Simulation summary

Ga substituting for As near the pseudomorphic In0.5Ga0.5As/InP(001) interface (In0.5Ga0.5As side of interface 1, d = 3.8 Å, NN = 2 Ga + 2 In) was studied in DFT-HSE06 (remark: one site in one model; shallow levels aren't counted), where its stable charge with the Fermi level at the VBM of In0.5Ga0.5As equals 0.00 e and its stable charge with the Fermi level at the CBM of In0.5Ga0.5As equals -1 e.
a Ga dangling bond (backed by three As) with Ge in place of the Ga near the interface of Al2O3 on In0.5Ga0.5As(110) (In0.5Ga0.5As side of interface 2, the lower (110) face of In0.5Ga0.5As against Al2O3, 0.8 Å in) was studied in DFT-HSE06 (remark: one site in one model; shallow levels aren't counted), where its stable charge with the Fermi level at the VBM of In0.5Ga0.5As equals 2 e and its stable charge with the Fermi level at the CBM of In0.5Ga0.5As equals 0.00 e.